Crystal, Case, Functional, Remark, Result
pristine Mo(110), "band of the antisymmetric deformation of CH3 bonded to N (the higher in wavenumber of 2 such; 2 modes per cell) at the reacting site after the step SiMe3(NMe2) → SiMe3* + NMe2*, computational cell 1.1 nm² in area", r2SCAN+rVV10, such values missed their lab check in r2SCAN+rVV10; the product may have lower forms, harmonic wavenumber of the band's lowest mode 1466 cm-1; harmonic wavenumber of the band's highest mode 1480 cm-1
hydroxylated alpha-Al2O3 (0001) carrying 15.3 × 10¹⁴ bridging OH/cm², "band of the wag of CH2 bonded to C and Si (mixed with the rock of CH3 bonded to C; twist of CH2 bonded to C and Si; 2 modes per cell) at the reacting site after the step O-H* + Si(nPr)Cl3 → O-Si(nPr)Cl2* + HCl, computational cell 1.4 nm² in area", r2SCAN+rVV10, such values missed their lab check in r2SCAN+rVV10; the product may have lower forms, harmonic wavenumber of the band's lowest mode 1211 cm-1; harmonic wavenumber of the band's highest mode 1237 cm-1; harmonic wavenumber (as seen by a field normal to the surface) 1211 cm-1; harmonic wavenumber (as seen by a field parallel to the surface) 1219 cm-1